{"formula": "orthorhombic NbRhPtZn", "sg": "F222", "xc": "DFT-r2SCAN", "near-Fermi-level density of states (DOS, window half-width ≈ 0.4 eV) [states/eV per atom]": 0.437}